First-principles data

When KScHfTiO6 (space group F-43m) is calculated with DFT (PBEsol), the enthalpy of formation is -2.8 eV per atom.
When trigonal NiCuAl4 (space group P3m1, No. 156) is calculated with optB88-vdW (remark: doubtful: it includes the strain energy of another functional's geometry), the enthalpy of formation is -0.2 eV per atom.
When trigonal BaBiSbO6 (space group P312, No. 149) is calculated with DFT (PBEsol), the enthalpy of formation is -1.7 eV per atom.
When tetragonal Cr2MoZn12 (space group I4/m, No. 87) is calculated with DFT (PBEsol), the enthalpy of formation is 0.2 eV per atom.
When tetragonal Gd2PdAl4Si2 (space group I4/mmm, No. 139) is calculated with r2SCAN meta-GGA (remark: doubtful: it includes the strain energy of another functional's geometry), the enthalpy of formation is -0.7 eV per atom.
We ran PET-OMat-S (machine-learned potential) on monoclinic Ba4PtAg (space group C2/m, No. 12) and found that its enthalpy of formation is -0.4 eV per atom.
We ran r2SCAN+D3(BJ) on monoclinic Hf2VSe4Te2 (space group Cm, No. 8) and found that its enthalpy of formation is -1.1 eV per atom.
When tetragonal Ba4CaO5 (space group I4/m, No. 87) is calculated with r2SCAN meta-GGA, the enthalpy of formation is -2.8 eV per atom.
We ran HSE06 hybrid DFT on LaIn2 (space group P6/mmm) (remark: doubtful: it includes the strain energy of another functional's geometry) and found that its enthalpy of formation is -0.6 eV per atom.
We ran r2SCAN meta-GGA on orthorhombic YBO2Se (space group Cmc21, No. 36) and found that its enthalpy of formation is -2.7 eV per atom.
When Zr2Ru3NiSi2Ge (space group Amm2) is calculated with DFT (PBEsol), the enthalpy of formation is -0.6 eV per atom.
When monoclinic TiMnTe4 (space group C2/m, No. 12) is calculated with r2SCAN+rVV10, the enthalpy of formation is -0.6 eV per atom.